First-principles data

aluminium oxide (R-3, No. 148), neutral V_Al center (site 3 of 3), supercell of 40 atoms, under oxygen-rich conditions by PBE (remark: doubtful: it includes the strain energy of another functional's geometry) -> formation enthalpy 3.45 eV
rutile TiO2 (P42/mnm), neutral O vacancy, 24-atom cell, O-rich by PBE -> formation enthalpy 4.53 eV
β-Sn-type indium(III) antimonide, neutral V_In center, supercell of 32 atoms, under antimony-rich conditions by PBEsol -> formation enthalpy 0.64 eV
AlPdY (P31m, No. 157), neutral V_Pd center (next to 3 Al and 6 Y), 27-atom host supercell, chemical potentials taken from the elemental phases by r2SCAN -> formation enthalpy 2.28 eV
AlCo8NbTi2 (Pmm2, No. 25), neutral Nb_Ti center (next to 12 Co, 2 Nb and 2 Ti), 24-atom host supercell, chemical potentials taken from the elemental phases by r2SCAN (remark: doubtful: it includes the strain energy of another functional's geometry) -> formation enthalpy 0.64 eV
delafossite ScCuO2 (R-3m), neutral Cu vacancy, 28-atom cell, from the pure elements by PBEsol -> formation enthalpy 1.30 eV
magnesium sulphide (P3m1, No. 156), neutral V_Mg center (site 3 of 8), supercell of 64 atoms, under magnesium-rich conditions by optB86b-vdW (remark: doubtful: it includes the strain energy of another functional's geometry) -> formation enthalpy 6.07 eV
AlLiNi4Se8 (I-4m2, No. 119), neutral V_Se center (next to 1 Al and 3 Ni), 28-atom host supercell, chemical potentials taken from the elemental phases by PBE (remark: doubtful: it includes the strain energy of another functional's geometry) -> formation enthalpy 1.15 eV
FeB-type lanthanum monosilicide, neutral V_La center, supercell of 32 atoms, under silicon-rich conditions by SevenNet-l3i5 (machine-learned potential) -> formation enthalpy 0.88 eV
zinc-blende indium(III) arsenide, neutral Cu_i center, supercell of 32 atoms, under indium-rich conditions by PET-OMat-S (machine-learned potential) -> formation enthalpy 1.01 eV
Al4AsPSb2 (P1, No. 1), neutral V_Sb center (site 2 of 2), 32-atom host supercell, chemical potentials taken from the elemental phases by PET-OMat-S (machine-learned potential) -> formation enthalpy 2.22 eV
CuGa3La (I4mm, No. 107), neutral Ga_Cu center, 25-atom host supercell, chemical potentials taken from the elemental phases by r2SCAN -> formation enthalpy -0.01 eV
AlGaInSb3 (P1, No. 1), neutral Ga_In center (site 2 of 2), 24-atom host supercell, chemical potentials taken from the elemental phases by PBE (remark: doubtful: it includes the strain energy of another functional's geometry) -> formation enthalpy -0.26 eV
AlCuGa (F-43m, No. 216), neutral V_Ga center, 24-atom host supercell, chemical potentials taken from the elemental phases by PBE (remark: doubtful: it includes the strain energy of another functional's geometry) -> formation enthalpy 1.54 eV
CdNaP (P6_3mc, No. 186), neutral V_Na center, 24-atom host supercell, chemical potentials taken from the elemental phases by MACE-MPA-0 (machine-learned potential) -> formation enthalpy 1.31 eV
AsIn2N (R3m, No. 160), neutral V_As center, 28-atom host supercell, chemical potentials taken from the elemental phases by PBE -> formation enthalpy -0.04 eV